DFT results

orthorhombic TiFeSi [#38] by r2SCAN -> resistivity times mean free path along worst axis 41.9 ×10⁻¹⁶ Ω m²
cubic uranium monobismuthide [#221] by r2SCAN+rVV10 -> colour CIELAB (L*) 77, colour CIELAB (a*) -5, colour CIELAB (b*) 8, colour CIELAB (C*) 9
orthorhombic K3Ga2As2 [#71] by r2SCAN+rVV10 -> mean Bader charge (K) 0.75 e, mean Bader charge (Ga) 0.07 e, mean Bader charge (As) -1.19 e
tetragonal Ta2Pd9Ag [#123] by r2SCAN -> mean interband ε2 from 800 to 2500 nm 26
LaRhAl [Pnma] by r2SCAN -> electrons per atom (filled shells, La 5d) 2.2, band centre from the Fermi level (filled shells, La 5d) -2.35 eV, electrons per atom (filled shells, La 4f) 0.2, band centre from the Fermi level (filled shells, La 4f) -1.78 eV, electrons per atom (filled shells, Rh 4d) 8.4, band centre from the Fermi level (filled shells, Rh 4d) -2.48 eV
Ni3Cu [I4/mmm] by r2SCAN -> states at the Fermi level per eV per atom of its element (Ni 3d) 0.91, states at the Fermi level per eV per atom of its element (Cu 3d) 0.24
triclinic C10H14Br2Ru [#2] by r2SCAN+rVV10 -> energy above hull 58 meV/atom, cohesive energy 4.57 eV/atom, density 2.38 g/cm³
orthorhombic Mn2ZrNbO8 [#65] by HSE06 -> theoretical band gap 0.00 eV
orthorhombic cadmium diarsenide [#33] by r2SCAN+rVV10 -> gap slope with pressure 58.0 meV/GPa, theoretical gap slope with log volume -3.05 eV, theoretical least direct gap slope with log volume -2.67 eV, hydrostatic bulk modulus 52.6 GPa
monoclinic La5Ga4 [#12] by r2SCAN -> resistivity times mean free path along worst axis 46.6 ×10⁻¹⁶ Ω m²
YbZn2(PO4)2 [P-1] by r2SCAN -> electrons per atom (filled shells, P 3p) 1.0, band centre from the Fermi level (filled shells, P 3p) -10.04 eV, electrons per atom (filled shells, O 2p) 4.8, band centre from the Fermi level (filled shells, O 2p) -7.65 eV
Ba3Co(CN)3 [P63/m] by r2SCAN shifted to the HSE06 gap -> refractive index at 589 nm (across c) 4.16, refractive index at 589 nm (along c) 2.80
Ti4BCl6 [P-421m] by HSE06 -> theoretical band gap 0.70 eV
monoclinic aluminum niobate [#13] by r2SCAN shifted to the HSE06 gap -> onset of direct absorption at 1 per μm 4.92 eV, theoretical onset above band gap 0.16 eV, onset of direct absorption at 10 per μm 5.16 eV, direct absorption at 589 nm 0.00 per μm, efficiency of an ideal solar cell 0.5 μm thick by direct absorption 0.0 %
Ca3RuN3 [Cmcm] by r2SCAN -> net magnetic moment 0.00 μB per atom
monoclinic Pd2Cu5Au5 [#12] by r2SCAN -> states at the Fermi level per eV per atom of its element (Pd 4d) 0.25, states at the Fermi level per eV per atom of its element (Cu 3d) 0.094, states at the Fermi level per eV per atom of its element (Au 5d) 0.076
triclinic C13H8AgF3N4O3S2 [#2] by r2SCAN+rVV10 -> electron density of states mass 5.4 m_e, effective density of conduction states at 300 K 3.2e+20 per cm³, distance to the next conduction band 0.01 eV, hole density of states mass 14 m_e, effective density of valence states at 300 K 1.3e+21 per cm³, distance to the next valence band 0.18 eV
tetragonal ErCu2Si2 [#139] by r2SCAN -> elastic constant (C11) 227 GPa, elastic constant (C12) 62.1 GPa, elastic constant (C13) 89.0 GPa, elastic constant (C33) 226 GPa, elastic constant (C44) 96.2 GPa, elastic constant (C66) 68.8 GPa
orthorhombic ordered BaFe2As0.5P1.5 [#38] by r2SCAN -> field gradient Vzz (Fe) 2.64 ×10²¹ V/m², field gradient's asymmetry (Fe) 0.89, field gradient Vzz (As) -0.73 ×10²¹ V/m², field gradient's asymmetry (As) 0.96, quadrupole coupling size (As) 5.49 MHz, highest NQR line (As) 3.13 MHz
tetragonal Ca2PdPt4Ga3 [#115] by r2SCAN -> volume 18.5 Å³ per atom
cubic Ti3Mo [#225] by r2SCAN -> wavelength (dip in reflectance) 410 nm, reflectance (dip in reflectance) 47 %
tetragonal CrNiRh2 [#139] by r2SCAN -> mean Bader charge (Cr) 0.97 e, mean Bader charge (Ni) 0.04 e, mean Bader charge (Rh) -0.50 e
La3Ni8Al [R3m] by r2SCAN -> states at the Fermi level 0.57 per eV per atom
tetragonal LiAgIn2S4 [#121] by r2SCAN -> nearest neighbours (Li–S) 2.42 Å, nearest neighbours (In–S) 2.48 Å, nearest neighbours (Ag–S) 2.55 Å
Rb2NaVF6 [R-3m] by r2SCAN+U -> quadrupole coupling size (Na) 0.047 MHz, highest NQR line (Na) 0.023 MHz, field gradient Vzz (V) 8.51 ×10²¹ V/m², field gradient's asymmetry (V) 0.00, quadrupole coupling size (V) 10.7 MHz, highest NQR line (V) 2.29 MHz
monoclinic Pd8Al2Si [#12] by r2SCAN -> states at the Fermi level per eV per atom of its element (Pd 4d) 0.22, states at the Fermi level per eV per atom of its element (Al 3p) 0.33, states at the Fermi level per eV per atom of its element (Si 3p) 0.35
monoclinic Tl2MoCl2F4 [#12] by r2SCAN+U -> mean electron effective mass 20.00 electron masses
tetragonal MoIrZn [#99] by r2SCAN -> electrons per atom (filled shells, Mo 4d) 5.3, band centre from the Fermi level (filled shells, Mo 4d) -2.85 eV, electrons per atom (filled shells, Ir 5d) 7.9, band centre from the Fermi level (filled shells, Ir 5d) -3.45 eV, electrons per atom (filled shells, Zn 3d) 10, band centre from the Fermi level (filled shells, Zn 3d) -7.67 eV
cubic Y12Fe6Zn [#204] by r2SCAN -> site moments (Y) -0.15 μB, site moments (Fe) 2.26 μB
SrTi2N3 [Immm] by r2SCAN -> elastic constant (C44) 117 GPa, elastic constant (C55) 63.9 GPa, elastic constant (C66) 157 GPa
BaTa12S16 [Cm] by r2SCAN -> volume 18.7 Å³ per atom
hexagonal HfZnIn [#194] by r2SCAN -> formation energy -0.22 eV per atom